Sc2ZrZn2 [P4/mbm, No. 127] / r2SCAN / electric field gradient Vzz at Sc: -1.44 ×10²¹ V/m² / EFG asymmetry parameter η at the Sc site: 0.24 / absolute value of the nuclear quadrupole coupling constant of scandium: 7.68 MHz / highest NQR transition frequency for Sc: 1.64 MHz / electric field gradient Vzz at Zr: 8.17 ×10²¹ V/m² / EFG asymmetry parameter η at the Zr site: 0.00
Ba2Pd6GaSi [C2/m, No. 12] / r2SCAN / electronic density of states at the Fermi level N(EF): 0.36 per eV per atom
YAm2O6 [Immm, No. 71] / r2SCAN / ωp: 1.73 eV / Fermi-surface rms average of vF: 1.83 ×10⁵ m/s / interconnect figure of merit ρλ: 32.2 ×10⁻¹⁶ Ω m² / minimum plasma frequency: 1.57 eV / ħω_p (max): 1.99 eV / best-axis ρλ: 27.1 ×10⁻¹⁶ Ω m²
Mg2SnGeN4 [Pmn21] / r2SCAN / incompressibility: 148 GPa